Calculated properties

formula, symmetry, case, theory, remark, result
zinc-blende GaAs, -, "Sn-vacancy pair (Sn_Ga–v_Ga), energetically preferred configuration in each charge state", r²SCAN, -, "defect relaxation volume for q = 0 -3.3 Å^3; (dE_f/dε_∥)_min over orientations, (001) biaxial strain, tension positive, q = 0 8 meV/%; largest (most positive or least negative) strain derivative of the formation energy among defect orientations, (001) biaxial tension, q = 0 35 meV/%; minimum ∂E_form/∂ε over orientations, uniaxial tension along [110] with lateral relaxation, charge state 0 -14 meV/%; maximum ∂E_form/∂ε over orientations, uniaxial tension along [110] with lateral relaxation, charge state 0 34 meV/%"
zinc-blende InP, F-43m, "Fe on In's site next to a vacancy of In, in the lowest form on its migration path", GGA-PBEsol, a rival form or path lies close; the same calculation in r2SCAN missed its lab check, relaxation volume in charge state -3 with the Fermi level at the valence band maximum -38.9 Å^3; defect relaxation volume in charge state -3 at EF = E_CBM -77.4 Å^3
diamond cubic Si, Fd-3m, "Pt on Si's site next to Se on Si's site, in its lowest form at each charge", DD-r²SCAN, the spin is unsure, "defect relaxation volume for q = 0 2.1 Å^3; (dE_f/dε_∥)_min over orientations, (001) biaxial strain, tension positive, q = 0 -57 meV/%; largest (most positive or least negative) strain derivative of the formation energy among defect orientations, (001) biaxial tension, q = 0 65 meV/%; minimum ∂E_form/∂ε over orientations, uniaxial tension along [110] with lateral relaxation, charge state 0 -58 meV/%; maximum ∂E_form/∂ε over orientations, uniaxial tension along [110] with lateral relaxation, charge state 0 119 meV/%"
beta-Ga2O3, C2/m, "Be on Ga's site next to Ca on Ga's site, in its lowest form at each charge", r²SCAN, the pair may not be bound; not checked against measurements, "relaxation volume in charge state -2 with the Fermi level at the valence band maximum 6.1 Å^3; defect relaxation volume in charge state -2 at EF = E_CBM -8.3 Å^3; biaxial strain coefficient of the formation energy ((001) plane, tensile strain positive) in charge state -2, Fermi energy at the valence-band maximum -130 meV/%; strain derivative of the defect formation energy under uniaxial tension along [100], charge state -2, Fermi level at the VBM -43 meV/%"
α-quartz SiO₂, P3₂21, "B-Li pair (B_Si–Liᵢ), energetically preferred configuration in each charge state", HSE, energies and stresses disagree on it; not checked against measurements, relaxation volume in charge state +1 with the Fermi level at the valence band maximum 1.0 Å^3; defect relaxation volume in charge state +1 at EF = E_CBM 17.9 Å^3
zinc-blende AlAs, -, "Cu-on-Al substitution (Cu_Al), energetically preferred configuration in each charge state", r²SCAN, not checked against measurements, "relaxation volume in charge state -2 with the Fermi level at the valence band maximum -2.3 Å^3; defect relaxation volume in charge state -2 at EF = E_CBM 4.0 Å^3; biaxial strain coefficient of the formation energy ((001) plane, tensile strain positive) in charge state -2, Fermi energy at the valence-band maximum 11 meV/%; strain derivative of the defect formation energy under uniaxial tension along [110], charge state -2, Fermi level at the VBM 6 meV/%"
rutile GeO₂, P4₂/mnm, "Hf-vacancy pair (Hf_Ge–v_Ge), lowest-energy state along the hop path", GGA-PBEsol, a rival form or path lies close; not checked against measurements, relaxation volume in charge state -4 with the Fermi level at the valence band maximum 20.8 Å^3; defect relaxation volume in charge state -4 at EF = E_CBM -12.2 Å^3
IrO₂, P4₂/mnm, "S in an interstitial position (Sᵢ), minimum-energy S_O kick-out configuration, S adjacent to 1 O, O host atoms displaced from lattice sites", r²SCAN, "rough, from a coarse k-mesh", V_rel 12.0 Å^3
bixbyite In2O3, Ia-3, "Mg on In's site next to Ti on In's site, in its lowest form at each charge", r²SCAN, not checked against measurements, "defect relaxation volume for q = 0 -12.5 Å^3; (dE_f/dε_∥)_min over orientations, (001) biaxial strain, tension positive, q = 0 125 meV/%; largest (most positive or least negative) strain derivative of the formation energy among defect orientations, (001) biaxial tension, q = 0 143 meV/%; minimum ∂E_form/∂ε over orientations, uniaxial tension along [110] with lateral relaxation, charge state 0 39 meV/%; maximum ∂E_form/∂ε over orientations, uniaxial tension along [110] with lateral relaxation, charge state 0 55 meV/%"
beta-Si3N4, P63/m, "Hf on Si's site next to interstitial O, in its lowest form at each charge", r²SCAN, not checked against measurements, "defect relaxation volume for q = 0 14.2 Å^3; slope of the defect formation energy versus biaxial strain in the (001) plane (tensile positive) for charge state 0 -274 meV/%; minimum ∂E_form/∂ε over orientations, uniaxial tension along [100] with lateral relaxation, charge state 0 -114 meV/%; maximum ∂E_form/∂ε over orientations, uniaxial tension along [100] with lateral relaxation, charge state 0 -41 meV/%"
wurtzite AlN, P63mc, "S on N's site next to Sc on Al's site, in its lowest form at each charge", DD-r²SCAN, not checked against measurements, "relaxation volume in charge state +1 with the Fermi level at the valence band maximum 18.7 Å^3; defect relaxation volume in charge state +1 at EF = E_CBM 25.7 Å^3; biaxial strain coefficient of the formation energy ((001) plane, tensile strain positive) in charge state +1, Fermi energy at the valence-band maximum -388 meV/%; strain derivative of the defect formation energy under uniaxial tension along [100], charge state +1, Fermi level at the VBM -138 meV/%"
α-GaN, -, "Ge-Zn pair (Ge_Ga–Zn_Ga), energetically preferred configuration in each charge state", DD-r²SCAN, not checked against measurements, "defect relaxation volume for q = 0 0.4 Å^3; slope of the defect formation energy versus biaxial strain in the (001) plane (tensile positive) for charge state 0 -10 meV/%; minimum ∂E_form/∂ε over orientations, uniaxial tension along [100] with lateral relaxation, charge state 0 -8 meV/%; maximum ∂E_form/∂ε over orientations, uniaxial tension along [100] with lateral relaxation, charge state 0 -1 meV/%"
hexagonal La₂O₃, P-3m1, "Hf-O pair (Hf_La–Oᵢ), energetically preferred configuration in each charge state", r²SCAN, not checked against measurements, "relaxation volume in charge state -1 with the Fermi level at the valence band maximum 6.8 Å^3; defect relaxation volume in charge state -1 at EF = E_CBM 6.5 Å^3; biaxial strain coefficient of the formation energy ((001) plane, tensile strain positive) in charge state -1, Fermi energy at the valence-band maximum 61 meV/%; strain derivative of the defect formation energy under uniaxial tension along [100], charge state -1, Fermi level at the VBM 12 meV/%"
body-centered cubic Ta, -, Sn substitutional (Sn_Ta), RPBE, the same calculation in PBEsol missed its lab check, "V_rel 3.3 Å^3; formation energy sensitivity to equibiaxial tensile strain in the (110) plane, ∂E_form/∂ε -38 meV/%; strain derivative of the defect formation energy under uniaxial tension along [100] -9 meV/%"
TiAl₃, I4/mmm, "Br in an interstitial position (Brᵢ), ground-state configuration, Br substitutes on the Al sublattice and kicks the Al atom out, 6 Al + 3 Ti nearest neighbours, Al atoms displaced from ideal positions", r²SCAN, "rough, from a coarse k-mesh", V_rel 27.7 Å^3
4H-SiC, P63mc, "vacancy of Si next to interstitial H, in its lowest form at each charge", r²SCAN, not checked against measurements, "relaxation volume in charge state -2 with the Fermi level at the valence band maximum 3.8 Å^3; defect relaxation volume in charge state -2 at EF = E_CBM 3.1 Å^3; biaxial strain coefficient of the formation energy ((001) plane, tensile strain positive) in charge state -2, Fermi energy at the valence-band maximum -13 meV/%; minimum ∂E_form/∂ε over orientations, uniaxial tension along [100] with lateral relaxation, charge state -2, Fermi level at Ev -21 meV/%; upper limit over orientations of the formation energy vs. tensile strain slope, uniaxial stress along [100], charge -2, Fermi energy at the valence band edge 15 meV/%"
wurtzite ZnO, -, "Na-Si pair (Na_Zn–Si_Zn), energetically preferred configuration in each charge state", HSE, not checked against measurements, "relaxation volume in charge state +1 with the Fermi level at the valence band maximum 3.3 Å^3; defect relaxation volume in charge state +1 at EF = E_CBM 5.9 Å^3; biaxial strain coefficient of the formation energy ((001) plane, tensile strain positive) in charge state +1, Fermi energy at the valence-band maximum -69 meV/%; minimum ∂E_form/∂ε over orientations, uniaxial tension along [100] with lateral relaxation, charge state +1, Fermi level at Ev -35 meV/%; upper limit over orientations of the formation energy vs. tensile strain slope, uniaxial stress along [100], charge +1, Fermi energy at the valence band edge -8 meV/%"
cubic diamond (C), -, "Mg-N pair (Mg_C–N_C), energetically preferred configuration in each charge state", r²SCAN, -, "defect relaxation volume for q = 0 10.1 Å^3; (dE_f/dε_∥)_min over orientations, (001) biaxial strain, tension positive, q = 0 -542 meV/%; largest (most positive or least negative) strain derivative of the formation energy among defect orientations, (001) biaxial tension, q = 0 -490 meV/%; minimum ∂E_form/∂ε over orientations, uniaxial tension along [110] with lateral relaxation, charge state 0 -279 meV/%; maximum ∂E_form/∂ε over orientations, uniaxial tension along [110] with lateral relaxation, charge state 0 -216 meV/%"
MoSi₂, I4/mmm, "B interstitial migration, highest TS for [001] diffusion, B coordination: 6 Si + 2 Mo", r²SCAN, "rough, from a coarse k-mesh", V_rel 11.6 Å^3
cubic Y₂O₃, Ia-3, "Si-O pair (Si_Y–Oᵢ), energetically preferred configuration in each charge state", DD-r²SCAN, not checked against measurements, "relaxation volume in charge state +1 with the Fermi level at the valence band maximum -4.0 Å^3; defect relaxation volume in charge state +1 at EF = E_CBM 0.7 Å^3; minimum dE_f/dε over defect orientations for biaxial tensile strain in the (001) plane, q = +1, EF at the VBM 27 meV/%; maximum dE_f/dε over defect orientations for biaxial tensile strain in the (001) plane, q = +1, EF at the VBM 52 meV/%; minimum ∂E_form/∂ε over orientations, uniaxial tension along [110] with lateral relaxation, charge state +1, Fermi level at Ev -33 meV/%; upper limit over orientations of the formation energy vs. tensile strain slope, uniaxial stress along [110], charge +1, Fermi energy at the valence band edge 63 meV/%"
ferroelectric orthorhombic HfO₂, -, "Sc-Sr pair (Sc_Hf–Sr_Hf), energetically preferred configuration in each charge state", HSE, not checked against measurements, "relaxation volume in charge state -1 with the Fermi level at the valence band maximum 14.1 Å^3; defect relaxation volume in charge state -1 at EF = E_CBM 12.7 Å^3; biaxial strain coefficient of the formation energy ((001) plane, tensile strain positive) in charge state -1, Fermi energy at the valence-band maximum -190 meV/%; strain derivative of the defect formation energy under uniaxial tension along [100], charge state -1, Fermi level at the VBM -66 meV/%"
WN, Pm-3m, "He trapped at a vacancy of W, He next to 4 N", r²SCAN, "rough, from a coarse k-mesh", V_rel -0.1 Å^3
body-centered cubic Nb, -, "Pd-vacancy pair (Pd_Nb–v_Nb), lowest-energy state along the hop path", GGA-PBEsol, this method missed its lab check, V_rel -11.3 Å^3
ordered Hf₀.₅Zr₀.₅O₂, Pc, "N-Ti pair (N_O–Ti_Hf), ordered alloy, lowest-energy configuration for each charge state", HSE, not checked against measurements, "relaxation volume in charge state +1 with the Fermi level at the valence band maximum -1.1 Å^3; defect relaxation volume in charge state +1 at EF = E_CBM 0.7 Å^3; biaxial strain coefficient of the formation energy ((001) plane, tensile strain positive) in charge state +1, Fermi energy at the valence-band maximum 58 meV/%; strain derivative of the defect formation energy under uniaxial tension along [100], charge state +1, Fermi level at the VBM 43 meV/%"